Calculated properties

vdW-DF2 predicts that C₂SiZr (space group P6₃mc) ((0001) in-plane biaxial strain of -2.25%) has an energy relative to the unstrained cell of 13.04 meV/atom and a mean in-plane stress, positive in tension of -6.823 GPa.

r2SCAN predicts that InAlPAs (space group Pmm2) (+1.5% uniaxial strain along [001]) has an energy relative to the unstrained cell of 1.166 meV/atom and a uniaxial stress, positive in tension of 1.048 GPa.

LDA gives B20 GeRu (-3% axial strain in the [001] direction) an energy relative to the unstrained cell of 6.820 meV/atom and a uniaxial stress, positive in tension of -5.197 GPa.

r2SCAN predicts that B₄Ga₃P₇ (space group I4̄m2) ((100) in-plane biaxial strain of -2%) has an energy relative to the unstrained cell of 11.90 meV/atom and a mean in-plane stress, positive in tension of -6.503 GPa.

PET-MAD-S 1.6 (machine-learned potential) predicts that Fe6AlGaSi4 (space group I4/mmm) (+3% uniaxial strain along [001]) has an energy relative to the unstrained cell of 8.895 meV/atom and a uniaxial stress, positive in tension of 8.509 GPa.

PBEsol predicts that Cu2O (space group Pn-3m) (+3% shear strain between [110] and [001]) has an energy relative to the unstrained cell of 0.151 meV/atom and a shear stress of 0.132 GPa.

SevenNet-0 (machine-learned potential) predicts that NbS (space group P6̄m2) ((101̄0) in-plane biaxial strain of -1%) has an energy relative to the unstrained cell of 3.272 meV/atom and a mean in-plane stress, positive in tension of -3.270 GPa.

PET-OMat-S (machine-learned potential) predicts that cubic spinel CdIn₂O₄ ((110) in-plane biaxial strain of -1%) has an energy relative to the unstrained cell of 1.787 meV/atom and a mean in-plane stress, positive in tension of -1.940 GPa.